Computed values

When MgPd2As (Fm-3m) is calculated with GGA-PBEsol (remark: without LO-TO splitting), the highest optical phonon frequency at Γ is 259 cm^-1. We ran GGA-PBEsol on BaPdO3 (P63mc) (remark: without LO-TO splitting) and found that its highest optical phonon frequency at Γ is 602 cm^-1. When V2SbS (R3m) is calculated with GGA-PBEsol (remark: without LO-TO splitting), the highest optical phonon frequency at Γ is 409 cm^-1. When Sr2Fe3O5 (Cmmm) is calculated with r²SCAN (remark: without LO-TO splitting), the highest optical phonon frequency at Γ is 535 cm^-1. When LiLaNBr (R3m) is calculated with GGA-PBEsol (remark: without LO-TO splitting), the highest optical phonon frequency at Γ is 596 cm^-1. We ran HSE03 on FePt2Ni (P4/mmm) ((001) biaxial strain, ε = +0.5%) (remark: without LO-TO splitting) and found that its highest optical phonon frequency at Γ is 231 cm^-1. When Zr4NiCu (Cmmm) (on the lattice of Zr4PdCu) is calculated with GGA-PBEsol (remark: without LO-TO splitting), the highest optical phonon frequency at Γ is 205 cm^-1. We ran HSE on L12 TaCo3 (Pm-3m) ((001) biaxial strain, ε = -0.75%) (remark: without LO-TO splitting) and found that its highest optical phonon frequency at Γ is 315 cm^-1. When Ni4Mg3In5 (P-43m) (keeping the Pt4Mg3In5 lattice) is calculated with r²SCAN (remark: without LO-TO splitting), the highest optical phonon frequency at Γ is 197 cm^-1. When CsRbLiInH6 (P3m1) ((0001) biaxial strain, ε = -1.6%) is calculated with GGA-PBEsol (remark: without LO-TO splitting), the highest optical phonon frequency at Γ is 1338 cm^-1. When NaNiO2 (P21/c) (+4.5% shear strain between [100] and [010]) is calculated with PET-OMat-S (machine-learned potential) (remark: without LO-TO splitting), the highest optical phonon frequency at Γ is 550 cm^-1. We ran Stillinger-Weber (force field) on Hg4S3Te (Amm2) (on the lattice of Cd4S3Te) (remark: without LO-TO splitting) and found that its highest optical phonon frequency at Γ is 340 cm^-1. When SrMgAu2Sn2 (P-3m1) is calculated with HSE (remark: without LO-TO splitting), the highest optical phonon frequency at Γ is 191 cm^-1. We ran HSE06+D3 on GeH3Cl (Cmc21) (P = 3 GPa) (remark: without LO-TO splitting) and found that its highest optical phonon frequency at Γ is 2270 cm^-1. When InGa5BAs7 (R3m) (-1.5% uniaxial strain along [0001]) is calculated with r²SCAN (remark: without LO-TO splitting), the highest optical phonon frequency at Γ is 638 cm^-1. We ran r²SCAN on HfNiGe (Pnma) (remark: without LO-TO splitting) and found that its highest optical phonon frequency at Γ is 276 cm^-1. When Y6O (P-31m) is calculated with GGA-PBEsol (remark: without LO-TO splitting), the highest optical phonon frequency at Γ is 300 cm^-1. We ran PET-MAD-S 1.6+D3(BJ) (machine-learned potential) on CaMgS2O8 (R-3) (remark: without LO-TO splitting) and found that its highest optical phonon frequency at Γ is 1177 cm^-1. When L12 ScIr3 (Pm-3m) is calculated with HSEsol (remark: without LO-TO splitting), the highest optical phonon frequency at Γ is 268 cm^-1. When B19 WIr ((100) biaxial strain, ε = -0.75%) is calculated with HSE (remark: without LO-TO splitting), the highest optical phonon frequency at Γ is 196 cm^-1. We ran r²SCAN on ScS (P63/mmc) (remark: without LO-TO splitting) and found that its highest optical phonon frequency at Γ is 312 cm^-1. We ran PET-OMat-S (machine-learned potential) on Cs2PuCl6 (P-3m1) (+0.8% biaxial strain in the (11-20) plane) (remark: without LO-TO splitting) and found that its highest optical phonon frequency at Γ is 279 cm^-1. When Co2C (Pnnm) is calculated with GGA-PBEsol (remark: without LO-TO splitting), the highest optical phonon frequency at Γ is 710 cm^-1. When Mg2CdSc6Hg3 (Cmmm) (keeping the Mg2CdSc6Zn3 lattice) is calculated with r²SCAN (remark: without LO-TO splitting), the highest optical phonon frequency at Γ is 307 cm^-1.